[PBEsol] monoclinic ordered Hf0.5Ti0.5 (100) surface in C2, film 10.5 angstroms in thickness: electron work function = 3.77 eV
[LDA] HfSnS2Se2, two-dimensional crystal (remark: doubtful): electron work function = 6.13 eV
[r2SCAN] hexagonal NbCo6Ge6 (10-11) surface in P6/mmm, film 3.7 angstroms in thickness: electron work function = 4.75 eV
[PBE] fluorite-type platinum dialuminide (111) surface in Fm-3m, film 6.8 angstroms in thickness: electron work function = 4.13 eV
[LDA] zinc-blende niobium(III) nitride (110) surface, film 6.7 angstroms in thickness: electron work function = 4.42 eV [observed: NbN (phase not stated): work function 3.92 eV]
[PBE] rock-salt TiN in Fm-3m, (001) surface, 4.2 Å film: electron work function = 2.69 eV [observed: TiN (Fm-3m): work function 4.6 eV]
[PBEsol] MoGeSi in P21/m, (010) surface, 3.4 Å film: electron work function = 4.61 eV
[LAK] IrSbS in Pmn21, (100) surface, 5.8 Å film: electron work function = 4.74 eV
[r2SCAN] orthorhombic Ta2Mo3 (010) surface in Fmmm, film 4.6 angstroms in thickness: electron work function = 4.62 eV
[PBEsol] orthorhombic CrSb2 (chromium diantimonide) in Pnnm, (010)-oriented surface, film 10.3 angstroms in thickness (remark: not the ground state): electron work function = 4.60 eV
[PBE+D3] monteponite (cadmium monoxide), (110)-oriented surface, film 10.0 angstroms in thickness: electron work function = 4.86 eV
[PBE] cubic YCu (110) surface in Pm-3m, film 9.8 angstroms in thickness: electron work function = 3.22 eV
[PBE] HfMoC in P3m1, (11-20) surface, 6.3 Å film: electron work function = 3.35 eV
[PBEsol] hexagonal SiC (carborundum) in P63/mmc, (10-10)-oriented surface, film 9.9 angstroms in thickness: electron work function = 6.06 eV [observed: SiC (alpha, P63mc): work function 4.6 eV (300 K)]
[PBEsol] orthorhombic Ru2Si (100) surface in Pnma, film 10.5 angstroms in thickness: electron work function = 4.51 eV
[revPBE] orthorhombic SrFe2O3 (100) surface in Cmmm, film 5.8 angstroms in thickness: electron work function = 2.60 eV
[PBEsol] monoclinic AuCu2Sn3 (110) surface in C2/m, film 12.4 angstroms in thickness: electron work function = 4.45 eV
[PBE] monoclinic YCBr in C2/m, two-dimensional crystal, 2 layers thick: electron work function = 4.51 eV
[PBEsol] HfSi2 (hafnium disilicide), (110) thin film, ~11 Å thick, outermost Hf replaced by Zr: electron work function = 2.90 eV
[LDA] YScCl2 in P2/m, sheet, 2 layers: electron work function = 4.80 eV
[PBEsol] SbRhS4, substitutional bismuth impurity at the sulfur site (Bi_S) (next to 3 Rh) in a sheet, 6.25% Bi substitution (remark: doubtful): electron work function = 5.46 eV
[PBE] fluorite-type nickel disilicide (110) surface, film 5.7 angstroms in thickness: electron work function = 4.90 eV [observed: NiSi2 (Fm-3m): work function 5.03 eV]
[PBEsol] hexagonal HfMoN2 (11-20) surface in P-6m2, film 7.3 angstroms in thickness: electron work function = 4.09 eV
[PBE] tetragonal BaNi2As2 (101) surface, film 11.6 angstroms in thickness: electron work function = 4.11 eV